crystal & space group & functional & result \\
\hline
Tl2CaIrO6 & No. 14 & r2SCAN & electrons per atom (filled shells, O 2p) 4.9; band centre from the Fermi level (filled shells, O 2p) -3.84 eV \\
Li2NpSnSe4 & P2/m & r2SCAN & electrons per atom (filled shells, Se 4p) 4.7; band centre from the valence band top (filled shells, Se 4p) -2.89 eV \\
La3AgZn2 & P4/mmm & r2SCAN & electrons per atom (filled shells, Zn 3d) 9.9; band centre from the Fermi level (filled shells, Zn 3d) -7.12 eV \\
K3LuV2O8 & P-3m1 & r2SCAN & electrons per atom (filled shells, K 3p) 6.0; band centre from the valence band top (filled shells, K 3p) -11.36 eV; electrons per atom (filled shells, Lu 5d) 1.2; band centre from the valence band top (filled shells, Lu 5d) -2.58 eV; electrons per atom (filled shells, Lu 4f) 14; band centre from the valence band top (filled shells, Lu 4f) -1.37 eV \\
Pd4PtBi & No. 12 & r2SCAN & electrons per atom (filled shells, Bi 6p) 2.9; band centre from the Fermi level (filled shells, Bi 6p) -4.72 eV \\
proustite Ag3AsS3 & - & r2SCAN & electrons per atom (filled shells, Ag 4d) 9.8; band centre from the valence band top (filled shells, Ag 4d) -3.92 eV; electrons per atom (filled shells, As 4s) 1.8; band centre from the valence band top (filled shells, As 4s) -11.12 eV; electrons per atom (filled shells, As 4p) 2.8; electrons per atom (filled shells, S 3p) 4.7 \\
TaPd2Pt8 & C2/m & r2SCAN & electrons per atom (filled shells, Ta 5d) 3.7; band centre from the Fermi level (filled shells, Ta 5d) -4.08 eV; electrons per atom (filled shells, Pd 4d) 9.3; band centre from the Fermi level (filled shells, Pd 4d) -2.69 eV; electrons per atom (filled shells, Pt 5d) 8.9; band centre from the Fermi level (filled shells, Pt 5d) -3.50 eV \\
RaCo2(PO4)2·H2O & No. 5 & r²SCAN+U & electrons per atom (filled shells, Co 3d) 7.2; band centre from the valence band top (filled shells, Co 3d) -2.25 eV; electrons per atom (filled shells, H 1s) 0.4; band centre from the valence band top (filled shells, H 1s) -8.28 eV; electrons per atom (filled shells, P 3p) 1.0; band centre from the valence band top (filled shells, P 3p) -5.41 eV \\
C18H14N2O2S2 & No. 14 & r²SCAN+rVV10 & electrons per atom (filled shells, N 2p) 3.5; band centre from the valence band top (filled shells, N 2p) -4.63 eV; electrons per atom (filled shells, S 3p) 3.8; band centre from the valence band top (filled shells, S 3p) -4.25 eV \\
Cr5Si3 & No. 140 & r2SCAN & electrons per atom (filled shells, Cr 3d) 5.3; band centre from the Fermi level (filled shells, Cr 3d) -2.37 eV; electrons per atom (filled shells, Si 3p) 2.9; band centre from the Fermi level (filled shells, Si 3p) -4.36 eV \\
CaV2Ir2 & No. 139 & r2SCAN & electrons per atom (filled shells, V 3d) 3.9; band centre from the Fermi level (filled shells, V 3d) -2.40 eV; electrons per atom (filled shells, Ir 5d) 8.0; band centre from the Fermi level (filled shells, Ir 5d) -3.63 eV \\
SrNi2In5 & No. 71 & r2SCAN & electrons per atom (filled shells, Ni 3d) 9.0; band centre from the Fermi level (filled shells, Ni 3d) -1.68 eV; electrons per atom (filled shells, In 5s) 1.2; band centre from the Fermi level (filled shells, In 5s) -5.64 eV; electrons per atom (filled shells, In 5p) 2.3; band centre from the Fermi level (filled shells, In 5p) -3.13 eV \\
LaMnCoGe2 & No. 119 & r2SCAN & electrons per atom (filled shells, La 5d) 2.3; band centre from the Fermi level (filled shells, La 5d) -2.57 eV; electrons per atom (filled shells, La 4f) 0.2; band centre from the Fermi level (filled shells, La 4f) -1.76 eV; electrons per atom (filled shells, Mn 3d) 5.6; band centre from the Fermi level (filled shells, Mn 3d) -3.11 eV \\
SrSeF6 & Fm-3m & r2SCAN & electrons per atom (filled shells, Se 4p) 1.6; band centre from the valence band top (filled shells, Se 4p) -6.36 eV; electrons per atom (filled shells, F 2p) 5.5; band centre from the valence band top (filled shells, F 2p) -3.23 eV \\
U2H2BrCl3 & No. 156 & r²SCAN+rVV10 & electrons per atom (filled shells, U 6d) 1.7; band centre from the valence band top (filled shells, U 6d) -5.20 eV; electrons per atom (filled shells, U 5f) 3.2; band centre from the valence band top (filled shells, U 5f) -0.36 eV; electrons per atom (filled shells, H 1s) 1.1; band centre from the valence band top (filled shells, H 1s) -4.52 eV \\
Ni2In-type SrF2 & - & r2SCAN & electrons per atom (filled shells, F 2p) 5.8; band centre from the valence band top (filled shells, F 2p) -1.63 eV \\